Meep, on r2SCAN gives hexagonal Ni<sub>3</sub>N [P6<sub>3</sub>22, hexagonal] a wire-grid extinction ratio at 193 nm of 10.2 dB and a wire-grid transmittance at 193 nm of 22 %.

ensemble Monte Carlo (on r2SCAN's valleys corrected by HSE06) predicts that tetragonal LiIn<sub>2</sub>AsS<sub>2</sub> [I-4m2, tetragonal] (bands: hse06, direction: fastest, kelvin: 300, field: 100, length: 50) has a maximum drift velocity of electrons of 1.94 10⁷ cm/s, a field at which electrons reach 90% of their maximum velocity of 33 kV/cm, a field at the electrons' peak velocity of 45 kV/cm, a fall of the electrons' velocity between the field of its maximum and twice that field of 32 %, a drift velocity of electrons at 100 kV/cm of 1.23 10⁷ cm/s and a mean energy of electrons at 100 kV/cm of 0.755 eV.

In the lab, Ca2GeO4 (cunyite, Pnma) shows a thermal conductivity of 0.03 W/(cm K) (298 K, Cr4+-doped laser crystal). Boltzmann equation in r2SCAN gives γ-Ca<sub>2</sub>GeO<sub>4</sub> a share of the lattice thermal conductivity that is tunnelling between modes at 300 K by the Boltzmann equation in r2SCAN of 5.37 %, a ratio of the best direction's lattice thermal conductivity to the worst's at 300 K by the Boltzmann equation in r2SCAN of 1.57, a lattice thermal conductivity in its worst direction at 300 K by the Boltzmann equation in r2SCAN of 5.13 W/(m K), a mean width of the phonons, as a share of their frequency, at 300 K by the Boltzmann equation in r2SCAN of 1.56 %, a mean lattice thermal conductivity at 300 K by the Boltzmann equation in r2SCAN of 7.05 W/(m K) and a mean lattice thermal conductivity in r2SCAN at 300 K in grains of 20 nm of 2.8 W/(m K).

r2SCAN meta-GGA gives cubic Sr<sub>2</sub>C<sub>3</sub> [I-43d, cubic] a magnetic moment of 0.00 μB per atom.

HSE06 hybrid DFT predicts that trigonal CsBi<sub>3</sub>Ge<sub>2</sub>As<sub>6</sub>O<sub>24</sub> [P-3, trigonal] (temperature: 300) has a lattice thermal conductivity in its best direction at 300 K by the Boltzmann equation in HSE06 of 6.18 W/(m K), a mean lattice thermal conductivity with one isotope of each element at 300 K by the Boltzmann equation in HSE06 of 4.58 W/(m K), a share of the heat-carrying phonons' scattering that is by four-phonon collisions at 300 K by the Boltzmann equation in HSE06 of 7.2 %, a free path beyond which half of the heat is carried at 300 K by the Boltzmann equation in HSE06 of 9.6 nm, a lattice thermal conductivity along a at 300 K by the Boltzmann equation in HSE06 of 6.18 W/(m K) and a lattice thermal conductivity along b at 300 K by the Boltzmann equation in HSE06 of 6.18 W/(m K).

r2SCAN meta-GGA gives rhombohedral NaCu<sub>3</sub>S<sub>8</sub> [R-3, rhombohedral] a formation energy of -0.26 eV per atom.

PBEsol, with the gap widened to HSE06's gives tetragonal Al<sub>5</sub>AsP<sub>4</sub> [I-4, tetragonal] (carriers: electrons) an electronic permittivity with the gap widened to HSE06's of 7.5 and a static permittivity with the gap widened to HSE06's of 9.6.

r2SCAN meta-GGA gives a (102)-oriented surface of tetragonal Sr<sub>2</sub>ZnF<sub>2</sub> [I4/mmm, tetragonal] a surface energy of 0.45 J/m².